crystal & space group & case & method & remark & result \\
\hline
monoclinic Ga2O3 & - & nitrogen interstitial, neutral, 1 unpaired electron, averaged over directions & r2SCAN + T-matrix and Boltzmann transport & this method missed its lab check; leaves out scattering by the defect's spin or reorientation & phonon thermal conductivity at room temperature and a defect density of 1 × 10¹⁷ cm⁻³ 18.7 W/(m·K); κ_lat(300 K) at a defect concentration of 1×10¹⁸ cm⁻³ 18.7 W/(m·K); 300 K lattice thermal conductivity at a defect density of 1E19 cm-3 18.5 W/(m·K); lattice thermal conductivity at room temperature for a defect concentration of 1 × 10²⁰ cm⁻³ 16.6 W/(m·K); 300 K lattice thermal conductivity at a defect density of 1E21 cm-3 10.6 W/(m·K) \\
ZnInGaO4 & #160 & gallium-site arsenic, ordered model, charge +2, no free-carrier scattering, 1e20 defects/cm³ & PBEsol (partly with r2SCAN force constants) + T-matrix and Boltzmann transport & the same calculation in r2SCAN missed its lab check on dopants that give free carriers; the defect's scattering is probably a little low; the real, disordered material conducts heat much less well & c-axis lattice thermal conductivity κ_L at room temperature 15.8 W/(m·K) \\
BN & #216 & boron-site lanthanum, charge +2, no free-carrier scattering & PBEsol (partly with r2SCAN force constants) + T-matrix and Boltzmann transport & the same calculation in r2SCAN missed its lab check on dopants that give free carriers; the defect's scattering is probably a little low; rough, as it's largely extrapolated to long waves; from a small supercell, whose images affect the defect strongly & 300 K lattice thermal conductivity at a defect density of 1E21 cm-3 60.4 W/(m·K) \\
diamond-cubic Ge & Fd-3m & interstitial Co, charge +1, 2 unpaired electrons, no free-carrier scattering, 1e20 defects/cm³ & PBEsol (partly with r2SCAN force constants) + T-matrix and Boltzmann transport & the same calculation in r2SCAN missed its lab check on dopants that give free carriers; leaves out scattering by the defect's spin or reorientation; the host's gap nearly or wholly closes in this functional; sensitive to a small gap between the defect's levels & κ_lat at room temperature with boundary scattering (L = 20 nm) 5.80 W/(m·K); κ_lat at room temperature with boundary scattering (L = 100 nm) 10.7 W/(m·K); κ_lat at room temperature with boundary scattering (L = 1000 nm) 18.2 W/(m·K) \\
4H-SiC & - & silicon-site palladium, 4H polytype, hexagonal (h) Si site, charge +2, no free-carrier scattering, averaged over directions & r2SCAN + T-matrix and Boltzmann transport & this method missed its lab check on dopants that give free carriers; the defect's scattering is probably a little low & phonon thermal conductivity at room temperature and a defect density of 1 × 10¹⁷ cm⁻³ 423 W/(m·K); κ_lat(300 K) at a defect concentration of 1×10¹⁸ cm⁻³ 393 W/(m·K); 300 K lattice thermal conductivity at a defect density of 1E19 cm-3 310 W/(m·K); lattice thermal conductivity at room temperature for a defect concentration of 1 × 10²⁰ cm⁻³ 162 W/(m·K) \\
GaN & - & gallium-site tungsten, charge +1, 2 unpaired electrons, no free-carrier scattering, 1e20 defects/cm³, averaged over directions & PBEsol (partly with r2SCAN force constants) + T-matrix and Boltzmann transport & the same calculation in r2SCAN missed its lab check on dopants that give free carriers; leaves out scattering by the defect's spin or reorientation; from a small supercell, whose images affect the defect strongly & phonon thermal conductivity at room temperature with the defect's mass mismatch but unchanged force constants 110 W/(m·K) \\
ZnTe & - & zinc-site carbon, neutral & HSE06 (partly with r2SCAN force constants) + T-matrix and Boltzmann transport & the same calculation in r2SCAN missed its lab check; from a small supercell, whose images affect the defect strongly & phonon thermal conductivity at room temperature and a defect density of 1 × 10¹⁷ cm⁻³ 17.9 W/(m·K); κ_lat(300 K) at a defect concentration of 1×10¹⁸ cm⁻³ 17.7 W/(m·K); 300 K lattice thermal conductivity at a defect density of 1E19 cm-3 15.8 W/(m·K); lattice thermal conductivity at room temperature for a defect concentration of 1 × 10²⁰ cm⁻³ 9.44 W/(m·K); 300 K lattice thermal conductivity at a defect density of 1E21 cm-3 3.35 W/(m·K) \\
AlN & - & magnesium interstitial, neutral, averaged over directions & r2SCAN + T-matrix and Boltzmann transport & this method missed its lab check & phonon thermal conductivity at room temperature and a defect density of 1 × 10¹⁷ cm⁻³ 343 W/(m·K); κ_lat(300 K) at a defect concentration of 1×10¹⁸ cm⁻³ 331 W/(m·K); 300 K lattice thermal conductivity at a defect density of 1E19 cm-3 259 W/(m·K); lattice thermal conductivity at room temperature for a defect concentration of 1 × 10²⁰ cm⁻³ 123 W/(m·K); 300 K lattice thermal conductivity at a defect density of 1E21 cm-3 43.7 W/(m·K) \\
alpha-Al2O3 & R-3c & Fe on Al's site, charge +1, 2 unpaired electrons, no free-carrier scattering, 1e20 defects/cm³ & HSE06 (partly with r2SCAN force constants) + T-matrix and Boltzmann transport & the same calculation in r2SCAN missed its lab check on dopants that give free carriers; the defect's scattering is probably a little low; leaves out scattering by the defect's spin or reorientation; the change in the bonds probably reaches beyond the atoms calculated & lattice thermal conductivity perpendicular to the c axis at room temperature 32.4 W/(m·K); c-axis lattice thermal conductivity κ_L at room temperature 34.1 W/(m·K) \\
GaSb & - & gallium-site tungsten, charge +1, 2 unpaired electrons, no free-carrier scattering, 1e20 defects/cm³ & PBEsol (partly with r2SCAN force constants) + T-matrix and Boltzmann transport & the same calculation in r2SCAN missed its lab check on dopants that give free carriers; the defect's scattering is probably a little low; leaves out scattering by the defect's spin or reorientation; the host's gap nearly or wholly closes in this functional & κ_lat at room temperature with boundary scattering (L = 20 nm) 3.07 W/(m·K); κ_lat at room temperature with boundary scattering (L = 100 nm) 5.60 W/(m·K); κ_lat at room temperature with boundary scattering (L = 1000 nm) 9.46 W/(m·K) \\
bixbyite In2O3 & - & indium-site ruthenium, S6-symmetric In site, charge +2, 3 unpaired electrons, no free-carrier scattering, 1e20 defects/cm³ & PBEsol (partly with r2SCAN force constants) + T-matrix and Boltzmann transport & the same calculation in r2SCAN missed its lab check on dopants that give free carriers; the defect's scattering is probably a little low; leaves out scattering by the defect's spin or reorientation; the change in the bonds probably reaches beyond the atoms calculated & lattice thermal conductivity κ_L at room temperature including only the force-constant perturbation of the defect 11.8 W/(m·K) \\
ZnSe & - & zinc-site arsenic, charge +1, no free-carrier scattering & HSE06 (partly with r2SCAN force constants) + T-matrix and Boltzmann transport & the same calculation in r2SCAN missed its lab check on dopants that give free carriers; the defect's scattering is probably a little low; from a small supercell, whose images affect the defect strongly & phonon thermal conductivity at room temperature and a defect density of 1 × 10¹⁷ cm⁻³ 17.5 W/(m·K); κ_lat(300 K) at a defect concentration of 1×10¹⁸ cm⁻³ 17.3 W/(m·K); 300 K lattice thermal conductivity at a defect density of 1E19 cm-3 15.5 W/(m·K); lattice thermal conductivity at room temperature for a defect concentration of 1 × 10²⁰ cm⁻³ 9.95 W/(m·K); 300 K lattice thermal conductivity at a defect density of 1E21 cm-3 4.05 W/(m·K) \\
MgO & - & aluminum interstitial, charge +1, no free-carrier scattering, 1e20 defects/cm³ & HSE06 (partly with r2SCAN force constants) + T-matrix and Boltzmann transport & the same calculation in r2SCAN missed its lab check on dopants that give free carriers; the defect's scattering is probably a little low & κ_lat at room temperature with boundary scattering (L = 20 nm) 12.9 W/(m·K); κ_lat at room temperature with boundary scattering (L = 100 nm) 17.9 W/(m·K); κ_lat at room temperature with boundary scattering (L = 1000 nm) 23.2 W/(m·K) \\
cassiterite (SnO2) & - & tin-site iron, charge -1, 5 unpaired electrons, no free-carrier scattering, averaged over directions & HSE06 (partly with r2SCAN force constants) + T-matrix and Boltzmann transport & the same calculation in r2SCAN missed its lab check on dopants that give free carriers; the defect's scattering is probably a little low; leaves out scattering by the defect's spin or reorientation & phonon thermal conductivity at room temperature and a defect density of 1 × 10¹⁷ cm⁻³ 47.7 W/(m·K); κ_lat(300 K) at a defect concentration of 1×10¹⁸ cm⁻³ 47.7 W/(m·K); 300 K lattice thermal conductivity at a defect density of 1E19 cm-3 47.3 W/(m·K); lattice thermal conductivity at room temperature for a defect concentration of 1 × 10²⁰ cm⁻³ 43.9 W/(m·K); 300 K lattice thermal conductivity at a defect density of 1E21 cm-3 29.1 W/(m·K) \\
GaAs & - & chlorine interstitial, charge +1, no free-carrier scattering, 1e20 defects/cm³ & PBEsol (partly with r2SCAN force constants) + T-matrix and Boltzmann transport & the same calculation in r2SCAN missed its lab check on dopants that give free carriers; the defect's scattering is probably a little low; from a small supercell, whose images affect the defect strongly; rough, as an atom is too loosely held to be harmonic & κ_lat at room temperature with boundary scattering (L = 20 nm) 4.69 W/(m·K); κ_lat at room temperature with boundary scattering (L = 100 nm) 8.48 W/(m·K); κ_lat at room temperature with boundary scattering (L = 1000 nm) 13.4 W/(m·K) \\
ZnO & - & carbon interstitial, charge +1, 1 unpaired electron, no free-carrier scattering, 1e20 defects/cm³ & r2SCAN + T-matrix and Boltzmann transport & this method missed its lab check on dopants that give free carriers; the defect's scattering is probably a little low; leaves out scattering by the defect's spin or reorientation; rough, as an atom is too loosely held to be harmonic & lattice thermal conductivity perpendicular to the c axis at room temperature 30.0 W/(m·K); c-axis lattice thermal conductivity κ_L at room temperature 32.4 W/(m·K) \\
AlAs & - & aluminum-site tantalum, charge +2, no free-carrier scattering, 1e20 defects/cm³ & PBEsol (partly with r2SCAN force constants) + T-matrix and Boltzmann transport & the same calculation in r2SCAN missed its lab check on dopants that give free carriers; from a small supercell, whose images affect the defect strongly & phonon thermal conductivity at room temperature with the defect's mass mismatch but unchanged force constants 27.6 W/(m·K) \\
C & Fd-3m & I on C's site, charge +2, 1 unpaired electron, no free-carrier scattering, 1e20 defects/cm³ & HSE06 (partly with r2SCAN force constants) + T-matrix and Boltzmann transport & the same calculation in r2SCAN missed its lab check on dopants that give free carriers; leaves out scattering by the defect's spin or reorientation; from a small supercell, whose images affect the defect strongly & κ_lat at room temperature with boundary scattering (L = 20 nm) 58.4 W/(m·K); κ_lat at room temperature with boundary scattering (L = 100 nm) 137 W/(m·K); κ_lat at room temperature with boundary scattering (L = 1000 nm) 213 W/(m·K) \\
α-BeO & - & beryllium-site gallium, charge -1, no free-carrier scattering, 1e20 defects/cm³ & r2SCAN + T-matrix and Boltzmann transport & this method missed its lab check on dopants that give free carriers; the defect's scattering is probably a little low & lattice thermal conductivity perpendicular to the c axis at room temperature 105 W/(m·K); c-axis lattice thermal conductivity κ_L at room temperature 114 W/(m·K) \\
β-Si3N4 & - & iron interstitial, charge +2, 4 unpaired electrons, no free-carrier scattering, averaged over directions & r2SCAN + T-matrix and Boltzmann transport & this method missed its lab check on dopants that give free carriers; the defect's scattering is probably a little low; leaves out scattering by the defect's spin or reorientation; this method makes the pure crystal's conductivity far too high; rough, as an atom is too loosely held to be harmonic & phonon thermal conductivity at room temperature and a defect density of 1 × 10¹⁷ cm⁻³ 205 W/(m·K); κ_lat(300 K) at a defect concentration of 1×10¹⁸ cm⁻³ 203 W/(m·K); 300 K lattice thermal conductivity at a defect density of 1E19 cm-3 190 W/(m·K); lattice thermal conductivity at room temperature for a defect concentration of 1 × 10²⁰ cm⁻³ 134 W/(m·K); 300 K lattice thermal conductivity at a defect density of 1E21 cm-3 49.4 W/(m·K) \\
InP & - & indium-site tungsten, neutral, 1 unpaired electron, 1e20 defects/cm³ & HSE06 (partly with r2SCAN force constants) + T-matrix and Boltzmann transport & the same calculation in r2SCAN missed its lab check; leaves out scattering by the defect's spin or reorientation; from a small supercell, whose images affect the defect strongly & κ_lat at room temperature with boundary scattering (L = 20 nm) 4.02 W/(m·K); κ_lat at room temperature with boundary scattering (L = 100 nm) 9.37 W/(m·K); κ_lat at room temperature with boundary scattering (L = 1000 nm) 20.3 W/(m·K) \\
argutite (GeO2) & - & germanium-site tungsten, charge +1, 1 unpaired electron, no free-carrier scattering, 1e20 defects/cm³, averaged over directions & PBEsol (partly with r2SCAN force constants) + T-matrix and Boltzmann transport & the same calculation in r2SCAN missed its lab check on dopants that give free carriers; the defect's scattering is probably a little low; leaves out scattering by the defect's spin or reorientation & κ_lat at room temperature with boundary scattering (L = 20 nm) 12.1 W/(m·K); κ_lat at room temperature with boundary scattering (L = 100 nm) 19.8 W/(m·K); κ_lat at room temperature with boundary scattering (L = 1000 nm) 28.3 W/(m·K) \\
InN & - & indium-site hafnium, charge +1, no free-carrier scattering, 1e20 defects/cm³, averaged over directions & r2SCAN + T-matrix and Boltzmann transport & this method missed its lab check on dopants that give free carriers; the defect's scattering is probably a little low & lattice thermal conductivity κ_L at room temperature including only the force-constant perturbation of the defect 88.9 W/(m·K) \\
baddeleyite (ZrO2) & - & oxygen-site arsenic, threefold O site, charge +5, As relaxed off the site, like an interstitial beside a vacancy, no free-carrier scattering, averaged over directions & PBEsol (partly with r2SCAN force constants) + T-matrix and Boltzmann transport & the same calculation in r2SCAN missed its lab check on dopants that give free carriers; the defect's scattering is probably a little low; the host's anharmonic force constants fit less well than usual & phonon thermal conductivity at room temperature and a defect density of 1 × 10¹⁷ cm⁻³ 10.7 W/(m·K); κ_lat(300 K) at a defect concentration of 1×10¹⁸ cm⁻³ 10.6 W/(m·K); 300 K lattice thermal conductivity at a defect density of 1E19 cm-3 9.95 W/(m·K); lattice thermal conductivity at room temperature for a defect concentration of 1 × 10²⁰ cm⁻³ 6.93 W/(m·K); 300 K lattice thermal conductivity at a defect density of 1E21 cm-3 3.20 W/(m·K) \\
InAs & - & indium-site manganese, charge -1, 5 unpaired electrons, no free-carrier scattering, 1e20 defects/cm³ & r2SCAN + T-matrix and Boltzmann transport & this method missed its lab check on dopants that give free carriers; the defect's scattering is probably a little low; leaves out scattering by the defect's spin or reorientation; the change in the bonds probably reaches beyond the atoms calculated; the host's gap nearly or wholly closes in this functional & lattice thermal conductivity κ_L at room temperature including only the force-constant perturbation of the defect 19.6 W/(m·K) \\
zinc-blende GeSi & F-43m & Rh on Si's site, ordered model, neutral, 1 unpaired electron & HSE06 (partly with r2SCAN force constants) + T-matrix and Boltzmann transport & the same calculation in r2SCAN missed its lab check; leaves out scattering by the defect's spin or reorientation; rough, as it's largely extrapolated to long waves; rough, as its electronic state depends on the k-points; the real, disordered material conducts heat much less well & 300 K lattice thermal conductivity at a defect density of 1E21 cm-3 6.66 W/(m·K) \\